First-principles data

When Mo₂ZnO₄ (Fd3̄m, cubic) is calculated with r2SCAN+U, the field gradient Vzz (Zn) is 1.12 ×10²¹ V/m², the field gradient's asymmetry (Zn) is 0.51, the quadrupole coupling size (Zn) is 3.31 MHz, the highest NQR line (Zn) is 0.950 MHz, the field gradient Vzz (Mo) is 0.85 ×10²¹ V/m² and the field gradient's asymmetry (Mo) is 0.37. We ran r2SCAN on Al₂CoSc₆ (P6̄2m, hexagonal) and found that its field gradient Vzz (Co) is 9.11 ×10²¹ V/m², its field gradient's asymmetry (Co) is 0.00, its quadrupole coupling size (Co) is 92.5 MHz, its highest NQR line (Co) is 19.8 MHz, its field gradient Vzz (Al) is 3.40 ×10²¹ V/m² and its field gradient's asymmetry (Al) is 0.00. We ran r2SCAN+rVV10 on C₁₂H₃₂S₂Si₄ (P1̄, triclinic) and found that its field gradient Vzz (S) is -27.2 ×10²¹ V/m², its field gradient's asymmetry (S) is 0.67, its quadrupole coupling size (S) is 45.7 MHz and its highest NQR line (S) is 24.5 MHz. We ran r2SCAN+rVV10 on Bi₄As₂S₃ (P3̄m1, trigonal) and found that its field gradient Vzz (As) is 1.16 ×10²¹ V/m², its field gradient's asymmetry (As) is 0.00, its quadrupole coupling size (As) is 8.72 MHz and its highest NQR line (As) is 4.36 MHz. When Ta2WRh (P4/mmm) is calculated with r2SCAN, the field gradient Vzz (Rh) is 7.08 ×10²¹ V/m² and the field gradient's asymmetry (Rh) is 0.00. We ran r2SCAN+rVV10 on MgPSeS₂ (C2/m, monoclinic) and found that its field gradient Vzz (Mg) is -0.22 ×10²¹ V/m², its field gradient's asymmetry (Mg) is 0.19, its quadrupole coupling size (Mg) is 1.08 MHz, its highest NQR line (Mg) is 0.322 MHz, its field gradient Vzz (P) is -0.47 ×10²¹ V/m² and its field gradient's asymmetry (P) is 0.55. When GaCoRh₂ (P4/mmm, tetragonal) is calculated with r2SCAN, the field gradient Vzz (Ga) is 2.10 ×10²¹ V/m², the field gradient's asymmetry (Ga) is 0.00, the quadrupole coupling size (Ga) is 8.69 MHz and the highest NQR line (Ga) is 4.35 MHz. We ran r2SCAN+rVV10 on Ca₃TlCs₄Br₁₂ (Im3̄m, cubic) and found that its field gradient Vzz (Cs) is 0.25 ×10²¹ V/m², its field gradient's asymmetry (Cs) is 0.04, its quadrupole coupling size (Cs) is 0.021 MHz, its highest NQR line (Cs) is 0.004 MHz, its field gradient Vzz (Tl) is -0.094 ×10²¹ V/m² and its field gradient's asymmetry (Tl) is 0.01. When In₂Pd₄MgY (R3̄m, rhombohedral) is calculated with r2SCAN, the field gradient Vzz (In) is 2.95 ×10²¹ V/m², the field gradient's asymmetry (In) is 0.00, the quadrupole coupling size (In) is 55.0 MHz and the highest NQR line (In) is 9.17 MHz. We ran r2SCAN on Sm₂O₃ (Ia3̄, cubic) and found that its field gradient Vzz (O) is 1.30 ×10²¹ V/m², its field gradient's asymmetry (O) is 0.73, its quadrupole coupling size (O) is 0.802 MHz and its highest NQR line (O) is 0.222 MHz. We ran r2SCAN on In₃Zr (I4/mmm, tetragonal) and found that its field gradient Vzz (Zr) is -2.05 ×10²¹ V/m², its field gradient's asymmetry (Zr) is 0.00, its quadrupole coupling size (Zr) is 8.72 MHz and its highest NQR line (Zr) is 2.62 MHz. We ran r2SCAN on Zn₂HfGe₂ (Cmcm, orthorhombic) and found that its field gradient Vzz (Hf) is 2.03 ×10²¹ V/m², its field gradient's asymmetry (Hf) is 0.05, its quadrupole coupling size (Hf) is 165 MHz and its highest NQR line (Hf) is 35.4 MHz. We ran r2SCAN on BeGeP₂ (I4̄2d, tetragonal) and found that its field gradient Vzz (Be) is -0.02 ×10²¹ V/m², its field gradient's asymmetry (Be) is 0.00, its quadrupole coupling size (Be) is 0.026 MHz, its highest NQR line (Be) is 0.013 MHz, its field gradient Vzz (Ge) is 0.29 ×10²¹ V/m² and its field gradient's asymmetry (Ge) is 0.00. When C₁₈H₁₆N₂S₄ (P2₁/c, monoclinic) is calculated with r2SCAN+rVV10, the field gradient Vzz (N) is -7.30 ×10²¹ V/m², the field gradient's asymmetry (N) is 0.27, the quadrupole coupling size (N) is 3.61 MHz and the highest NQR line (N) is 2.95 MHz. We ran r2SCAN+rVV10 on CaScBi (P4/nmm) and found that its field gradient Vzz (Ca) is -1.44 ×10²¹ V/m², its field gradient's asymmetry (Ca) is 0.00, its quadrupole coupling size (Ca) is 1.42 MHz, its highest NQR line (Ca) is 0.305 MHz, its field gradient Vzz (Sc) is -1.75 ×10²¹ V/m² and its field gradient's asymmetry (Sc) is 0.42. We ran r2SCAN on BiInPt₂Ti₂ (I4̄2d, tetragonal) and found that its field gradient Vzz (Ti) is -1.90 ×10²¹ V/m², its field gradient's asymmetry (Ti) is 0.93, its quadrupole coupling size (Ti) is 11.4 MHz, its highest NQR line (Ti) is 2.21 MHz, its field gradient Vzz (In) is -1.19 ×10²¹ V/m² and its field gradient's asymmetry (In) is 0.00.